Formula; Space group; Method; Remark; Formation energy from the elements [eV per atom]
trigonal CoFeSi; P3m1, no. 156; PET-OMat-S (machine-learned potential); -; -0.41
orthorhombic Cl2CrF; Immm, no. 71; SCAN; doubtful: it includes the strain energy of another functional's geometry; -2.10
monoclinic LiOTl; C2/m, no. 12; DFT-LDA; doubtful: it includes the strain energy of another functional's geometry; -1.34
monoclinic As2BiSbSe2Te4; Pm, no. 6; r2SCAN meta-GGA; doubtful: it includes the strain energy of another functional's geometry; -0.09